First-principles data

We ran BEEF-vdW on rescaled rev-vdW-DF2 geometries on substitutional Sn at a site 4.6 Å below the Pt(111) surface (remark: the same calculation in rev-vdW-DF2 missed its lab check on pure metals) and found that its substitutional defect formation energy with chemical potentials from solid α-Sn and solid Pt is -1.37 eV.
We ran BEEF-vdW on rescaled rev-vdW-DF2 geometries on As_Ni in FM Ni(111) (site depth 4.0 Å) (remark: the same calculation in rev-vdW-DF2 missed its lab check on pure metals) and found that its As-for-Ni substitutional energy with μ(As) = E(AsH3, gas) − (3/2)E(H2, gas) and μ(Ni) = E(FM bulk Ni) per atom is -1.12 eV.
When Ni/Si-terminated NiSi(111) with one Si atom 0.3 Å below the surface replaced by Ti (b < a < c setting, Ti relaxes off-site) is calculated with RPBE on rescaled rev-vdW-DF2 geometries (remark: the same calculation in rev-vdW-DF2 missed its lab check on pure metals), the substitution energy of Ti for Si relative to bulk Ti and bulk Si is 0.01 eV and the seg. energy (ref. like site at depth 4.9 Å, negative favors this site) is -0.49 eV.
We ran BEEF-vdW on rescaled rev-vdW-DF2 geometries on substitutional Ge at a site 1.8 Å below the Rh(100) surface (remark: the same calculation in rev-vdW-DF2 missed its lab check on pure metals) and found that its substitution energy of Ge for Rh relative to bulk Ge and bulk Rh is -0.83 eV and its seg. energy (ref. like site at depth 3.7 Å, negative favors this site) is -0.22 eV.
We ran r2SCAN+rVV10 on rescaled rev-vdW-DF2 geometries on the Al-terminated Al3Ta(110) slab with Cu substituted at one Al site 1.1 Å below the surface (remark: the same calculation in rev-vdW-DF2 missed its lab check on pure metals) and found that its substitution energy of Cu for Al relative to bulk Cu and bulk Al is 0.92 eV and its seg. energy (ref. like site at depth 4.0 Å, negative favors this site) is 0.14 eV.
We ran BEEF-vdW on rescaled rev-vdW-DF2 geometries on As in place of one Si atom in the top plane of the Si/Ti-terminated C54-TiSi2(131) surface (axes a < b < c) (remark: the same calculation in rev-vdW-DF2 missed its lab check on pure metals) and found that its formation energy of substitutional As at the Si site relative to AsH3(g) − 3/2 H2(g) and Si(s) is -1.48 eV and its seg. energy (ref. like site at depth 4.6 Å, negative favors this site) is -0.84 eV.
When P in place of one N atom in the top plane of the N-terminated ε-TaN(10-11) surface is calculated with r2SCAN+rVV10 on rescaled rev-vdW-DF2 geometries (remark: the same calculation in rev-vdW-DF2 missed its lab check on pure metals), the substitution energy (P taken from gaseous PH3 minus 3/2 H2, N returned to gaseous NH3 minus 3/2 H2) is -0.09 eV and the seg. energy (ref. like site at depth 4.8 Å, negative favors this site) is -3.36 eV.
When one Pt dopant at a first-layer Pd lattice site of the Pd(100) slab is calculated with rev-vdW-DF2 (remark: this method missed its lab check on pure metals), the substitution energy of Pt for Pd relative to bulk Pt and bulk Pd is 0.10 eV and the seg. energy (ref. like site at depth 3.9 Å, negative favors this site) is 0.20 eV.
When As in place of one Al atom in the top plane of the Al-terminated θ-CuAl2(001) surface is calculated with r2SCAN+rVV10 on rescaled rev-vdW-DF2 geometries (remark: the same calculation in rev-vdW-DF2 missed its lab check on pure metals), the formation energy of substitutional As at the Al site relative to AsH3(g) − 3/2 H2(g) and Al(s) is -0.83 eV and the seg. energy (ref. like site at depth 4.7 Å, negative favors this site) is -0.87 eV.
We ran RPBE on rescaled rev-vdW-DF2 geometries on substitutional Si at a site 4.6 Å below the W(100) surface (remark: the same calculation in rev-vdW-DF2 missed its lab check on pure metals) and found that its substitution energy of Si for W relative to bulk Si and bulk W is 0.89 eV.
We ran RPBE on rescaled rev-vdW-DF2 geometries on Hf in place of one Co atom 2.1 Å below the Al/Co-terminated CoAl(110) surface (remark: the same calculation in rev-vdW-DF2 missed its lab check on pure metals) and found that its reaction energy for substituting Hf for Co, consuming solid Hf and forming ferromagnetic solid Co is 1.12 eV and its seg. energy (ref. like site at depth 4.1 Å, negative favors this site) is -1.32 eV.
We ran rev-vdW-DF2 on substitutional Si at a site 2.2 Å below the Nb(110) surface (remark: this method missed its lab check on pure metals) and found that its substitution energy of Si for Nb relative to bulk Si and bulk Nb is -0.75 eV and its seg. energy (ref. like site at depth 4.6 Å, negative favors this site) is 0.36 eV.
We ran rev-vdW-DF2 on one As atom filling a single Co vacancy 3.0 Å beneath the Co/Si-terminated (100) facet of CoSi (remark: this method missed its lab check on pure metals; the clean slab may be magnetic; metastable, as a structure with a displaced host atom lies over 1 eV lower) and found that its As-for-Co substitutional energy with μ(As) = E(AsH3, gas) − (3/2)E(H2, gas) and μ(Co) = E(FM bulk Co) per atom is 2.71 eV.
When Mo in place of one Al atom 2.5 Å below the Al/Sc-terminated Al3Sc(111) surface is calculated with BEEF-vdW on rescaled rev-vdW-DF2 geometries (remark: the same calculation in rev-vdW-DF2 missed its lab check on pure metals), the substitution energy of Mo for Al relative to bulk Mo and bulk Al is 0.91 eV and the seg. energy (ref. like site at depth 4.9 Å, negative favors this site) is -0.09 eV.
We ran r2SCAN+rVV10 on rescaled rev-vdW-DF2 geometries on N in place of one Si atom 3.4 Å below the Si/Ti-terminated TiSi(210) surface (axes b < c < a, N relaxes off the site) (remark: the same calculation in rev-vdW-DF2 missed its lab check on pure metals) and found that its formation energy of substitutional N at the Si site relative to NH3(g) − 3/2 H2(g) and Si(s) is 1.16 eV and its seg. energy (ref. like site at depth 5.0 Å, negative favors this site) is -0.38 eV.
We ran rev-vdW-DF2 on substitutional S at a site 1.4 Å below the Mo(100) surface (sulfur relaxes away from the ideal site) (remark: this method missed its lab check on pure metals; metastable, as a structure with a displaced host atom lies over 1 eV lower) and found that its energy to replace one molybdenum atom with sulfur, using gaseous H2S minus H2 as the source and solid molybdenum as the sink is 0.47 eV and its seg. energy (ref. like site at depth 4.6 Å, negative favors this site) is -1.00 eV.